Simulation summary

| Compound | Case | Method | Remark | Average length of the stretching bonds [angstrom] |
|---|---|---|---|---|
| hydroxylated (101) face of α-cristobalite SiO2 with 4.9 OH nm⁻² present as single silanols | band of the Mo-N stretch of NH2 bonded to Mo (mixed with the motion of the slab's own bonds; one mode per cell) at the reacting site after the step O-MoOCl3* + NH3 → O-MoOCl2(NH2)* + HCl (earlier: MoOCl4 binds at O-H and loses Cl as HCl), 1.6 nm² cell | DFT-PBEsol | the product may have lower forms | 1.897 |